Calculated properties

At the DD-PBE0 on HSE06 geometries level, Y in an interstitial position (Y_i) in diamond cubic silicon (space group Fd-3m, No. 227) (charge 0, spin 3/2, about Td symmetry, nucleus: Si with 4 Si at 2.35 Å, 5.97 Å from the atom with the most spin, mean of 12 alike) (remark: the ground state is unsure; probably depends on the cell's size; the isotropic part lacks core polarization) shows an isotropic ²⁹Si hyperfine coupling a of -6.26 MHz and an axial ²⁹Si hyperfine coupling b (A∥ = a + 2b) of -0.20 MHz.

According to PBEsol on HSE06 geometries, a Si vacancy (V_Si) in 4H-silicon carbide (4H polytype, charge -2, spin 1, on the quasi-cubic site of Si, about Cs symmetry, nucleus: Si with 4 C at 1.82 to 1.90 Å, 4.89 Å from the atom with the most spin, mean of 2 alike) (remark: not fully relaxed; the isotropic part lacks core polarization) has an isotropic ²⁹Si hyperfine coupling a of 8.01 MHz and an axial ²⁹Si hyperfine coupling b (A∥ = a + 2b) of -0.29 MHz.

According to PBEsol on HSE06 geometries, a N vacancy paired with an Al-on-Si substitution (V_N–Al_Si) in beta-silicon nitride (charge +1, spin 1/2, on the N site with 3 Si at a mean 1.73 Å, about Cs symmetry, nucleus: Si with 4 N at 1.72 to 1.76 Å, 2.97 Å from the atom with the most spin, mean of 2 alike) (remark: this charge is never the stable one; the isotropic part lacks core polarization) has an isotropic ²⁹Si hyperfine coupling a of -8.05 MHz and an axial ²⁹Si hyperfine coupling b (A∥ = a + 2b) of -0.40 MHz.